Calculated properties

| compound | space group | theory | result |
|---|---|---|---|
| Y2IrPd | P4/mmm | r2SCAN | unscreened plasma energy of free electrons 5.46 eV; least unscreened plasma energy over polarisations 4.90 eV; lowest plasmon 10.96 eV; plasmonic quality −ε1/ε2 at 633 nm 0.59; sunlight absorbed by an opaque piece 40 %; daylight through a 10 nm film 45 % |
| monoclinic AlGa5Ag6 | C2/m, no. 12 | r2SCAN | unscreened plasma energy of free electrons 8.11 eV; least unscreened plasma energy over polarisations 6.99 eV; lowest plasmon 10.76 eV; plasmonic quality −ε1/ε2 at 633 nm 1.2; sunlight absorbed by an opaque piece 17 %; daylight through a 10 nm film 20 % |
| orthorhombic Y4BTe3 | Cmmm, no. 65 | r2SCAN+rVV10 | unscreened plasma energy of free electrons 2.95 eV; least unscreened plasma energy over polarisations 2.45 eV; lowest plasmon 15.31 eV; sunlight absorbed by an opaque piece 66 %; daylight through a 10 nm film 57 %; width of hyperbolic range 0.00 eV |
| rhombohedral Al6Au12La | R-3m, no. 166 | r2SCAN | unscreened plasma energy of free electrons 4.65 eV; least unscreened plasma energy over polarisations 4.35 eV; lowest plasmon 10.39 eV; plasmonic quality −ε1/ε2 at 633 nm 0.96; sunlight absorbed by an opaque piece 24 %; daylight through a 10 nm film 23 % |